First-principles data

Crystal; System; Method; Remark; Result
elementary step WF6* + H* → WF5* + HF* on W(110); -; rev-vdW-DF2; "this method puts whole depositions too far uphill; an adsorbed state has a lower form, perhaps behind a barrier"; reaction energy (each species adsorbed separately) -0.37 eV
the reaction SiH3CH3* → SiH2CH3* + H* on Si-terminated tetragonal MoSi2(112) precovered with 1.8 C6H6 per nm²; 1.65 nm² cell; r²SCAN+rVV10//rev-vdW-DF2; "not checked against measurements; an adsorbed state may be short-lived"; reaction energy (each species adsorbed separately) -0.71 eV
the reaction Al(CH3)(Cp)* → Al(Cp)* + CH3* on Al/Cu-terminated η2-CuAl(001) (axes b < c < a); -; optB88-vdW//rev-vdW-DF2; this method puts whole depositions too far uphill; reaction energy (each species adsorbed separately) 0.04 eV
As2Se3 (amorphous); reaction As-As + HCl → As-Cl + H-As of one molecule with one As-As bond, at one 2.53 Å bond picked for a low product, with the attacked As bonded to 2 Se and 1 As, and the leaving As to 1 Se and 2 As at angles of 85° and 95° to the bond; rev-vdW-DF2 on r²SCAN+rVV10 geometries; "the same calculation in r2SCAN+rVV10 missed its lab check on reaction energies; a learned potential made the glass"; reaction energy (from the free gas and the empty glass, negative if favourable) -0.16 eV
conversion of adsorbed N2O to adsorbed N2 plus adsorbed oxygen on Ru(0001) covered beforehand by 1.3 COD per nm²; 1.59 nm² cell, cod: 1,5-cyclooctadiene; RPBE//rev-vdW-DF2; not checked against measurements; reaction energy (each species adsorbed separately) -2.99 eV
step Al(CH3CH(CH2)CH3)F2* → AlF2* + CH3CH(CH2)CH3* on the Al/Ru-terminated RuAl(110) surface; -; RPBE//rev-vdW-DF2; this method puts whole depositions too far uphill; reaction energy (each species adsorbed separately) -0.14 eV
reaction of adsorbed cyclo[C(O)CCHCHCHCH] with adsorbed O to adsorbed cyclo[C(O)CCCHCHCH] and OH on Ir(100); -; r²SCAN+rVV10//rev-vdW-DF2; not checked against measurements; reaction energy (each species adsorbed separately) -0.09 eV
Si(110), with one H on each top Si atom; "etch step F2(g) → F (on a further Si and its neighbour Si) + F (on the site's own Si), with the surface's Si-Si parted (the first reaction of F2 near the Si-Si chain bond of (*Si)(*SiH)SiF2; once the site has reacted with 1 HF), 1.25 nm² cell"; HSE06-D3(BJ)//r²SCAN+rVV10; not checked against measurements; reaction energy (from the separated reactants to the product) -5.94 eV
H2* → 2 H* on silicon-terminated tetragonal WSi2(112) precovered with 7.2 fluorine atoms per square nanometre; 1.24 nm² cell; RPBE//rev-vdW-DF2; "not checked against measurements; the surface itself rearranges; may include a further rebuilding of the surface"; reaction energy (each species adsorbed separately) -0.35 eV
H abstraction from adsorbed SiH2OC(CH3)(CHC(CH3)(O)), giving SiHOC(CH3)(CHC(CH3)(O))* + H*, on Pt(111); -; optB88-vdW//rev-vdW-DF2; not checked against measurements; reaction energy (each species adsorbed separately) -0.97 eV
HI* → H* + I* on Si-terminated Mo5Si3(110); -; rev-vdW-DF2; not checked against measurements; reaction energy (each species adsorbed separately) -1.99 eV
Ti(0001) + 7.6 F nm⁻² (terrace); etch step *TiF3 + *F → TiF4(g) (the Ti is an adatom, and takes F from the terrace), 1.19 nm² cell; r²SCAN+rVV10; "not checked against measurements; r2SCAN+rVV10's magnetism here may be an artefact"; "reaction energy (to the separated products) 4.45 eV; reaction energy (to the adsorbed products, before desorption) 0.47 eV; desorption energy of the gaseous product 3.98 eV"
the reaction Zr(N(CH3)2)4* → Zr(N(CH3)2)3* + N(CH3)2* on Al-terminated D023-ZrAl3(110); -; optB88-vdW//rev-vdW-DF2; this method puts whole depositions too far uphill; reaction energy (each species adsorbed separately) -1.04 eV
Y2O3 (bixbyite), (111) surface, no adsorbates; "etch step (*Br)2(*O)2(*OH)3YBr → the surface without it + YBr3(g) (YBr3 leaving; once the site has reacted with 3 HBr), 1.94 nm² cell"; RPBE//r²SCAN+rVV10; not checked against measurements; reaction energy (to the separated products) 3.17 eV
loss of one F atom from adsorbed PF3 to the surface, forming PF2* and F*, on Al-terminated Ni2Al3(10-11); -; rev-vdW-DF2; "not checked against measurements; an adsorbate has partly split"; reaction energy (each species adsorbed separately) -0.77 eV
scission of surface-bound Co(CO)2(NO) into surface-bound Co(CO)2 and NO on the Co/Si termination of CoSi2(110); -; optB88-vdW//rev-vdW-DF2; this method puts whole depositions too far uphill; reaction energy (each species adsorbed separately) -0.02 eV
Si3H8* → SiH3SiH2* + SiH3* on the Si-terminated HfSi(210) surface (b < c < a); -; rev-vdW-DF2; "not checked against measurements; an adsorbate has partly split"; reaction energy (each species adsorbed separately) -0.55 eV
hydroxylated hexagonal La2O3(0001), with 10.0 OH per nm²; "reaction O-H* + O-AlCl2* → (O)2AlCl* + HCl (later ligand exchange; following O-H* + AlCl3 → O-AlCl2* + HCl; the grafted Al is bonded to one O and one OH of the surface), 1.20 nm² cell"; HSE06-D3(BJ)//r²SCAN+rVV10; "not checked against measurements; the initial surface has a lower form"; reaction energy (to the separated products) 1.59 eV
phosphosilicate glass with one P to eight Si (modelled as Si32P4O74); reaction Si-O + CH3OH → Si-OCH3 + H-O of one molecule with one Si-O bond, at one 1.62 Å bond picked as typical, with the attacked Si bonded to 4 O, and the leaving O to 2 Si at an angle of 131° to the bond; PBE0-D3(BJ) on r²SCAN+rVV10 geometries; "the same calculation in r2SCAN+rVV10 missed its lab check on reaction energies; the glass is a bond-switching model"; reaction energy (from the free gas and the empty glass, negative if favourable) 0.67 eV
amorphous InGaZnO4; reaction In-O + HBr → In-Br + H-O of one molecule with one In-O bond, at one 2.09 Å bond picked for a low transition state, with the attacked In bonded to 5 O, and the leaving O to 1 Zn and 2 In at angles of 93° and 132° to the bond; PBE0-D3(BJ) on r²SCAN+rVV10 geometries; "the same calculation in r2SCAN+rVV10 missed its lab check on reaction energies; a learned potential made the glass; other bonds change too; the search is unsure in glasses with a metal; the molecule falls apart with no barrier; includes a lasting rearrangement of the glass"; reaction energy (from the free gas and the empty glass, negative if favourable) -0.50 eV
the reaction cyclo[C(CH3)CH2CH2CHCH]* → MeCpH* + H* on Rh(100); MeCpH: 1-methylcyclopentadiene; RPBE//rev-vdW-DF2; not checked against measurements; reaction energy (each species adsorbed separately) -0.30 eV
reaction Si3H8* → SiH3SiH2* + SiH3* on Ni/Si-terminated NiSi(111) precovered with 6.9 Cl per nm²; 1.16 nm² cell; r²SCAN+rVV10//rev-vdW-DF2; "not checked against measurements; an adsorbed state may be short-lived"; reaction energy (each species adsorbed separately) -0.92 eV
bare GaN(10-10) slab; etch step SOCl2(g) → Cl (on 1 Ga) + SOCl (on 1 Ga and 1 N) (SOCl2 breaking its S-Cl bond), 0.99 nm² cell; HSE06-D3(BJ)//r²SCAN+rVV10; "not checked against measurements; a lower product lies off this path"; reaction energy (from the separated reactants to the product) -4.09 eV
a-SiO2 with 4.1 OH/nm²; "reaction O-H* + O-TiBr3* → (O)2TiBr2* + HBr (later ligand exchange; following O-H* + TiBr4 → O-TiBr3* + HBr; the grafted Ti is bonded to one O and one OH of the surface), 1.45 nm² cell"; r²SCAN+rVV10; "not checked against measurements; one patch of a glass that a learned potential made"; "reaction energy (to the separated products) 0.57 eV; reaction energy (to the adsorbed products, before desorption) 0.22 eV; desorption energy of the gaseous product 0.35 eV"
β-phase Si3N4 (0001) surface functionalized with fluorine at 6.0 atoms/nm² and NH at 6.0 groups/nm²; "etch step (*N)2SiF2 + COF2(g) → (*N)SiF3 + *N(COF) (COF2 breaking the Si-N back bond; once the site has reacted with 1 HF; the site also has a dative bond to *NH2), 1.50 nm² cell"; rev-vdW-DF2//r²SCAN+rVV10; "not checked against measurements; other bonds change too"; reaction energy (from the separated reactants to the product, at the best site found) -0.26 eV
amorphous Zr2Al2O7; reaction Zr-O + HBr → Zr-Br + H-O of one molecule with one Zr-O bond, mean over 3 typical bonds; rev-vdW-DF2 on r²SCAN+rVV10 geometries; "the same calculation in r2SCAN+rVV10 missed its lab check on reaction energies; a learned potential made the glass; the search is unsure in glasses with a metal; at some sites the attacked bond doesn't fully break"; reaction energy (from the free gas and the empty glass, negative if favourable) 3.02 eV
Si0.5Ge0.5(100)-(2×1), with one F on each dimer atom; etch step F(g) → F (on its neighbour Ge), with none of the surface's bonds parted, though Ge-Ge is stretched to 3.0 Å (the first reaction of F• near the Si-Ge back bond of (*Ge)2(*GeF)SiF), near the site: one Ge atom starts bonded to Si at 2.38, Ge at 2.44, Ge at 2.45, Ge at 2.45 Å, 1.22 nm² cell; RPBE//r²SCAN+rVV10; "not checked against measurements; its electronic state is in doubt; one random arrangement of the alloy"; reaction energy (from the separated reactants to the product) -2.77 eV
Na2Si2O5 (amorphous); reaction Na-O + NH3 → Na-NH2 + H-O of one molecule with one Na-O bond, at one 2.24 Å bond picked as typical, with the attacked Na bonded to 5 O, and the leaving O to 1 Si and 3 Na at angles of 86°, 116° and 120° to the bond; r²SCAN+rVV10; "this method missed its lab check on reaction energies; a learned potential made the glass; other bonds change too; the search is unsure in glasses with a metal; the attacked bond doesn't fully break; includes a lasting rearrangement of the glass"; reaction energy (from the free gas and the empty glass, negative if favourable) 1.25 eV
fragmentation of surface-bound Mo(HI)(NH)I into surface-bound Mo(NH)I and HI on the (001) face of beta-Mo2N terminated by molybdenum and nitrogen; -; rev-vdW-DF2; "this method puts whole depositions too far uphill; the program warned about an electronic state"; reaction energy (each species adsorbed separately) -0.35 eV
surface reaction CN* → C* + N* over the Al-terminated (100) plane of NiAl; -; RPBE//rev-vdW-DF2; not checked against measurements; reaction energy (each species adsorbed separately) -1.07 eV
F-Ge(111) surface with each top Ge atom singly terminated; "etch step H(g) → H (on the site's neighbour Ge), with the surface's Ge-Ge parted (the first reaction of H• near the Ge-Ge back bond of (*Ge)2GeF2; once the site has reacted with 1 F2), 1.25 nm² cell"; r²SCAN+rVV10; "not checked against measurements; an adsorbed atom starts beneath the surface"; reaction energy (from the separated reactants to the product) -1.31 eV
fluorinated wurtzite ZnO (10-10) surface with an F coverage of 11.9 nm⁻²; ligand transfer F* + SiHCl3 → Cl* + SiHFCl2, which hands Cl to a top Zn atom (originally bonded to 4 F and 1 O), 1.34 nm² cell; ωB97M-V//r²SCAN+rVV10; "not checked against measurements; the ligand ends on another atom; the surface is metastable, as it has a lower form"; reaction energy (from the most strongly bound state found to the separated products) 0.55 eV